Calculated properties

We ran DFT (PBEsol) on AlTaO4 (aluminum tantalate) (P-4m2) (remark: without LO-TO splitting) and found that its top optical phonon is 771 cm-1. We ran r2SCAN+D3(BJ)-ATM on Al2LaLuO6 (P4/mmm) and found that its volume is 10.2 Å³/atom.